Computed values

Task: estimate the r2SCAN result for intermetallic NbMo3 (P2_1/m, No. 11).
Answer: average Nb-site bond length (12 nearest neighbors) 2.907 Å

Task: estimate the MACE-MPA-0 (machine-learned potential) result for intermetallic SrCa4Mg (P4/mmm, No. 123).
Answer: lowest zone-center optical phonon frequency (negative if imaginary) 55.41 cm-1

Task: estimate the rev-vdW-DF2 result for Cu2NCl (P-6m2, No. 187).
Answer: electronic DOS in a window of about ±0.4 eV centered on the Fermi energy 0.775 states/eV per atom, spin polarization near the Fermi level 3.85 % and highest spin magnetic moment among all atomic sites 0.616 μ_B

Q: What does vdW-DF2 give for hafnium aluminum nitride (Hf2AlN) (R3m, No. 160)?
A: The formation energy from the elements is -1.01 eV/atom.

Q: What does PBEsol give for intermetallic Rh5Co (P4/mmm, No. 123) (-3% strain along [001], no Poisson relaxation)?
A: The average distance from each atom to its closest neighbor is 2.573 Å, the minimum distance from Co to its nearest neighbors is 2.512 Å and the longest Co–X distance (X = first-shell neighbor) is 2.660 Å.

Task: estimate the HSE06 result for Y3MnAl3SiGe (P-6) (spins alternating (10-10) planes) (remark: doubtful: it includes the strain energy of another functional's geometry).
Answer: energy referenced to the solution from a ferromagnetic initial guess -3.76 meV per Mn atom

Task: estimate the WC result for KNaPo (P4/nmm, No. 129).
Answer: threshold energy for strong absorption (10 per micrometer) 2.437 eV, R at 589 nm 21.75 %, refractive index at 589 nm 2.702, absorption index k at 589 nm 0.329, refractive index at 193 nm 0.789 and absorption index k at 193 nm 1.469

Task: estimate the rSCAN result for NaBaCoH6 (F-43m).
Answer: calculated minimum direct band gap 2.480 eV